First-principles data

With r2SCAN, we obtain for EuInLi4 (space group F-43m) a calculated E_g of 0.00 eV.
With PBE0, we obtain for F48HgSn7Ti8 (space group Fm-3m) a magnetic moment of 0.00 Bohr magnetons per atom.
With r2SCAN, we obtain for AgAl7O48W12 (space group P1) (remark: the magnetic order is undecided) a magnetic moment of 0.03 Bohr magnetons per atom.
Calculations on CCaNi4 (space group Cmcm) with r2SCAN yield a magnetic moment of 0.00 Bohr magnetons per atom.
Calculations on Ir2RuTe6 (space group C2/m) with r2SCAN yield a K_0 of 96 GPa.
Calculations on Ta24W7Zr (space group Fm-3m) with r2SCAN yield a mean atomic volume of 17.6 A^3/atom.
Calculations on SbO(PO4) (space group C2/c) with HSE06 yield a calculated minimum direct band gap of 4.86 eV, a calculated energy gap including spin-orbit interaction of 4.87 eV, a ρ of 4.41 g cm⁻³ and an energy relative to the most stable decomposition products of -101 meV per atom.
With r2SCAN, we obtain for a (100) slab of AsZnZr2 (space group P21/m) an E_surf of 1.27 J m⁻².